* a-SiO2 (1.4 free OH nm⁻²), etch step (*O)3Si(OH) + HF(g) + H2O(g) → (*O)3SiF + H2O(g) + H2O(g) (HF replacing OH, with H2O as the proton's relay), initial d(Si-O) = 1.62, 1.64, 1.64, 1.66 Å at the reacting Si, 1.62 Å bond broken, cell area 1.45 nm²: RPBE//r2SCAN+rVV10 (remark: r2SCAN+rVV10 missed its lab check on barriers; one patch of a glass that a learned potential made; one site of one small amorphous model; other bonds change too; the surface is metastable, as it has a lower form) ΔETS vs. isolated reactants 0.46 eV, backward barrier from the surface-bound products 0.66 eV, largest forward energy span between any two states of the reaction profile, including desorption 0.52 eV
* P21/c phase of Hf0.5Zr0.5O2, Hf16Zr16O64 SQS supercell, one configuration, matched to the polar phase's (001) plane at +2% biaxial strain, own lowest-energy orientation: LDA (remark: not checked against measurements) ΔE relative to the polar Pca2_1 film -76.8 meV per formula unit